Computed values

Compound & Case & Method & Remark & Vertical electron affinity (VEA) [eV] & EA_ad [eV] & Vertical detachment energy of the anion [eV] \\
\hline
gaseous IrH & name: iridium monohydride & CCSD(T)//ωB97X-D3(BJ) & not checked against measurements; includes a large, rough spin-orbit shift & 1.41 & 1.42 & 1.41 \\